We ran r2SCAN+rVV10 on a surface Si atom (bonded to 3 N, and to O of the adsorbate; 0.2 Å above the adsorbate-free surface's top heavy atom) beside intact adsorbed H2O on pristine β-Si$_3$N$_4$(10$\bar{1}$0) (coverage 0.76 × 10¹⁴ cm⁻²) and found that its shortest Si-N bond distance is 1.65 Å, its largest bond length d(Si–N) is 1.68 Å and its distance from surface Si to the bonded O atom of the adsorbate is 1.87 Å.